DFT results

gas-phase reaction e + LuBr3 → LuBr2 + Br⁺ + 2e by B2GP-PLYP-D3(BJ)//ωB97X-D3(BJ) (remark: not checked against measurements) => 0 K thermochemical threshold energy 16.21 eV
the reaction SiOCH(CH2N(CH3)2)(CH3)* → dmap* + Si* on Cu(111), dmap: 1-dimethylamino-2-propoxide by harmonic transition-state theory on optB88-vdW//rev-vdW-DF2 (remark: the same calculation in rev-vdW-DF2 missed its lab check on barriers) => log10(k_1/s⁻¹), forward step, T = 200 °C 0.9, log10(k_1/s⁻¹), forward step, T = 300 °C 3.0, log10(k_1/s⁻¹), forward step, T = 400 °C 4.4, log10 k_b (s⁻¹ per site, unit coverages) at 300 °C 9.6